compound  space group  theory  result
VMoCo2  Fm-3m  PBE  largest atomic moment 1.45 μB; magnetisation 0.99 T; size of the spin polarisation at Fermi level 55 %; lead of parallel spins over the best other order 14 meV per magnetic atom
CoHgMn2Se4  Pmn2_1, #31  r2SCAN  largest atomic moment 4.27 μB; magnetisation 0.41 T; lead of parallel spins over the best other order -129 meV per magnetic atom
F2Li2MnO4S  P-1, #2  r²SCAN+U  largest atomic moment 4.20 μB; magnetisation 0.00 T; lead of parallel spins over the best other order -2 meV per magnetic atom
Hg3MnSe4  P-43m  r2SCAN  largest atomic moment 4.28 μB; magnetisation 0.00 T; lead of parallel spins over the best other order -18 meV per magnetic atom